LuYCd2 (space group Fm-3m) by DFT (r2SCAN) => phonon-limited resistivity at 300 K along the best direction in r2SCAN 22.96 μΩ cm, ratio of the highest to the lowest resistivity by direction in r2SCAN 1, phonon-limited resistivity at 77 K by Ziman's formula 4.69 μΩ cm, rise of the phonon-limited resistivity with temperature at 300 K in r2SCAN 0.35 % per K, Drude lifetime of the electrons at 300 K in r2SCAN 10.9 fs, plasma energy in r2SCAN 4.42 eV
ScIr3B (space group Pm-3m) by DFT (r2SCAN) => phonon-limited resistivity at 300 K along the best direction in r2SCAN 28.22 μΩ cm, ratio of the highest to the lowest resistivity by direction in r2SCAN 1, phonon-limited resistivity at 77 K by Ziman's formula in r2SCAN 5.47 μΩ cm, rise of the phonon-limited resistivity with temperature at 300 K in r2SCAN 0.352 % per K, Drude lifetime of the electrons at 300 K in r2SCAN 10.4 fs, plasma energy in r2SCAN 4.08 eV
Hf4GaAlC2 (space group P-6m2) by DFT (r2SCAN) => phonon-limited resistivity at 300 K along the best direction in r2SCAN 13.44 μΩ cm
LiMgHg2 (space group P4/mmm) by DFT (r2SCAN) => phonon-limited resistivity at 300 K along the best direction in r2SCAN 8.27 μΩ cm, ratio of the highest to the lowest resistivity by direction in r2SCAN 1.04, phonon-limited resistivity at 77 K by Ziman's formula in r2SCAN 1.82 μΩ cm, rise of the phonon-limited resistivity with temperature at 300 K in r2SCAN 0.35 % per K, Drude lifetime of the electrons at 300 K 7.9 fs, plasma energy in r2SCAN 8.55 eV
Th2Ge (space group I4/mcm) by DFT (r2SCAN) => phonon-limited resistivity at 300 K along the best direction in r2SCAN 16.79 μΩ cm
B2 LuZn by DFT (r2SCAN) => phonon-limited resistivity at 300 K along the best direction in r2SCAN 19.95 μΩ cm, ratio of the highest to the lowest resistivity by direction in r2SCAN 1, phonon-limited resistivity at 77 K by Ziman's formula 3.72 μΩ cm, rise of the phonon-limited resistivity with temperature at 300 K in r2SCAN 0.35 % per K, Drude lifetime of the electrons at 300 K in r2SCAN 9.0 fs, plasma energy in r2SCAN 5.21 eV
Li2MgPb (space group Fm-3m) by DFT (r2SCAN) => phonon-limited resistivity at 300 K along the best direction in r2SCAN 19.42 μΩ cm, ratio of the highest to the lowest resistivity by direction in r2SCAN 1, phonon-limited resistivity at 77 K by Ziman's formula in r2SCAN 3.81 μΩ cm, rise of the phonon-limited resistivity with temperature at 300 K in r2SCAN 0.36 % per K, Drude lifetime of the electrons at 300 K in r2SCAN 10.3 fs, plasma energy in r2SCAN 4.95 eV
NaLiAu (space group Imma) by DFT (r2SCAN) => phonon-limited resistivity at 300 K along the best direction in r2SCAN 4.86 μΩ cm, ratio of the highest to the lowest resistivity by direction in r2SCAN 2.61, phonon-limited resistivity at 77 K by Ziman's formula in r2SCAN 1.47 μΩ cm, rise of the phonon-limited resistivity with temperature at 300 K in r2SCAN 0.364 % per K, Drude lifetime of the electrons at 300 K in r2SCAN 17.5 fs, plasma energy in r2SCAN 5.87 eV